P at the fcc Cu Σ27 (115) symmetric tilt boundary about [1-10] (Cu-site substitution, solute areal density 3.01 nm⁻²) was studied in PBEsol + Landauer transport (remark: the same calculation in r2SCAN missed its lab check on pure metals' clean boundaries; may depend on the cell's size; may not be converged; the boundary changed form in its last relaxation), where its additional specific resistance due to the solute equals 0.221 fΩ m², its Sharvin-corrected specific resistance equals 0.343 fΩ m², its average probability of electron reflection equals 28.0 % and its G/A (Landauer) equals 0.8160 ×10¹⁵ S/m². Within PBEsol + Landauer transport, Cu at the Σ5 (001) twist grain boundary in bcc Mo (substituting for Mo, 2.01 solute atoms per nm²) (remark: the same calculation in r2SCAN missed its lab check on pure metals' clean boundaries; may not be converged) is found to have an additional specific resistance due to the solute of -0.040 fΩ m², a Sharvin-corrected specific resistance of 1.03 fΩ m², an average probability of electron reflection of 56.7 % and a G/A (Landauer) of 0.5519 ×10¹⁵ S/m². Within r²SCAN + Landauer transport, P substituting for Si at the (101) twin boundary in MnP-type NiSi (1.98 solute atoms per nm²) (remark: this method missed its lab check on pure metals' clean boundaries; a lower structure may exist; may not be converged) is found to have an additional specific resistance due to the solute of -0.070 fΩ m², a Sharvin-corrected specific resistance of 1.60 fΩ m², an average probability of electron reflection of 50.1 % and a G/A (Landauer) of 0.3121 ×10¹⁵ S/m². Within LAK + Landauer transport, F at the Σ9 (221)[1-10] symmetric tilt grain boundary in fcc Ir (substituting for Ir, 2.25 solute atoms per nm²) (remark: the same calculation in r2SCAN missed its lab check on pure metals' clean boundaries; may not be converged) is found to have an additional specific resistance due to the solute of 0.026 fΩ m², a Sharvin-corrected specific resistance of 0.701 fΩ m², an average probability of electron reflection of 57.5 % and a G/A (Landauer) of 0.8199 ×10¹⁵ S/m². Ta at the Σ = 5 (310)[001] symmetric tilt grain boundary in bcc W (W-site substitution, solute areal density 3.15 nm⁻²) was studied in PBEsol + Landauer transport (remark: the same calculation in r2SCAN missed its lab check on pure metals' clean boundaries; may not be converged), where its additional specific resistance due to the solute equals 0.090 fΩ m², its Sharvin-corrected specific resistance equals 1.12 fΩ m², its average probability of electron reflection equals 51.6 % and its G/A (Landauer) equals 0.4607 ×10¹⁵ S/m². the nickel-containing Σ = 3 (112)[1-10] symmetrical tilt boundary in face-centred cubic Rh (Rh-site substitution, solute areal density 5.65 nm⁻²) was studied in r²SCAN + Landauer transport (remark: this method missed its lab check on pure metals' clean boundaries; the functionals differ widely on the added resistance; what a magnetic solute adds depends strongly on the functional; the functionals differ on the solute's moment; may not be converged), where its additional specific resistance due to the solute equals 0.039 fΩ m², its Sharvin-corrected specific resistance equals 0.407 fΩ m², its average probability of electron reflection equals 48.5 % and its G/A (Landauer) equals 1.192 ×10¹⁵ S/m². Within PBEsol + Landauer transport, P substituting for Al at the Σ5 (310)[001] symmetric tilt grain boundary in θ-CuAl2 (1.1 solutes per nm² of boundary) (remark: the same calculation in r2SCAN missed its lab check on pure metals' clean boundaries; may include another fault beside the boundary; may not be converged) is found to have an additional specific resistance due to the solute of 0.158 fΩ m², a Sharvin-corrected specific resistance of 0.605 fΩ m², an average probability of electron reflection of 36.7 % and a G/A (Landauer) of 0.6059 ×10¹⁵ S/m². sulfur at a Σ7 (0001) twist boundary in hexagonal close-packed ruthenium (Ru-site substitution, solute areal density 0.75 nm⁻²) was studied in PBEsol + Landauer transport (remark: the same calculation in r2SCAN missed its lab check on pure metals' clean boundaries; may not be converged), where its additional specific resistance due to the solute equals 0.006 fΩ m², its Sharvin-corrected specific resistance equals 0.631 fΩ m², its average probability of electron reflection equals 51.4 % and its G/A (Landauer) equals 0.8147 ×10¹⁵ S/m².